Task: estimate the DFT-r2SCAN result for tetragonal intermetallic Mn5Co3 (P4/mmm, no. 123).
Answer: E_f -0.14 eV/atom

Q: What does DFT-r2SCAN give for Sr2ScTaO6 (P21/c)?
A: The E_f is -3.50 eV/atom.

Q: What does DFT-r2SCAN give for orthorhombic Ba2OI2 (Ibam, no. 72)?
A: The E_f is -2.49 eV/atom.

Q: What does r2SCAN+rVV10 give for tetragonal zinc beryllium sulfide (Zn4BeS5) (I-4m2, no. 119)?
A: The E_f is -1.00 eV/atom.

Q: What does r2SCAN+rVV10 give for tetragonal Ge3Se4 (I-42m, no. 121)?
A: The E_f is -0.08 eV/atom.

Q: What does DFT-r2SCAN give for LiFeAlH6 (R3)?
A: The E_f is -0.04 eV/atom.

Q: What does DFT-HSE06 give for hexagonal potassium ditelluride (P63/mmc, no. 194)?
A: The E_f is -0.96 eV/atom.

Q: What does DFT-r2SCAN give for MnPt7Ge2 (I4/mmm)?
A: The E_f is -0.46 eV/atom.

Task: estimate the DFT-r2SCAN result for tetragonal Rb2AlH4F (P4/mmm, no. 123).
Answer: E_f -0.92 eV/atom

Q: What does r2SCANh give for wurtzite InN (P63mc)?
A: The E_f is -0.10 eV/atom.
In the lab, it shows a formation enthalpy of -4.8 kcal/mol (298 K).

Q: What does DFT-r2SCAN give for cubic calcium copper rhodium oxide (CaCu3Rh4O12) (Im-3, no. 204)?
A: The E_f is -1.13 eV/atom.

Task: estimate the DFT-r2SCAN result for BaMo6S8 (R-3).
Answer: E_f -1.06 eV/atom

Task: estimate the DFT-r2SCAN result for monoclinic iron aluminum silicide (FeAl2Si2) (C2/m, no. 12).
Answer: E_f -0.06 eV/atom

Q: What does DFT-r2SCAN give for ScInO3 (R-3)?
A: The E_f is -2.82 eV/atom.

Task: estimate the DFT-r2SCAN result for c-boron arsenide.
Answer: E_f -0.10 eV/atom

Q: What does DFT-r2SCAN give for monoclinic Na4Sr2SiP4 (Cc, no. 9)?
A: The E_f is -0.82 eV/atom.

Task: estimate the DFT-r2SCAN result for HfCo2Si2 (I4/mmm).
Answer: E_f -0.69 eV/atom

Q: What does r2SCAN+rVV10 give for LiCaI3 (R-3)?
A: The E_f is -1.63 eV/atom.

Task: estimate the r2SCAN+rVV10 result for monoclinic Ba3CaP2Cl2 (Cm, no. 8).
Answer: E_f -1.96 eV/atom

Q: What does DFT-r2SCAN give for alpha-manganese(II,III) oxide?
A: The E_f is -2.08 eV/atom.
Measurements on it find a formation enthalpy of -1387.8 kJ/mol (298 K).

Q: What does DFT-r2SCAN give for cubic ordered Mg0.25Zn0.75Se (P-43m, no. 215)?
A: The E_f is -0.99 eV/atom.

Task: estimate the DFT-r2SCAN result for tetragonal barium cerium tantalum nitride (Ba2CeTa2N6) (I4/mmm, no. 139).
Answer: E_f -1.49 eV/atom

Task: estimate the r2SCAN+U+rVV10 result for Ni2V4O9 (Cc).
Answer: E_f -2.15 eV/atom

Q: What does DFT-r2SCAN give for tetragonal neodymium aluminum germanide (NdAlGe) (I41md, no. 109)?
A: The E_f is -0.78 eV/atom.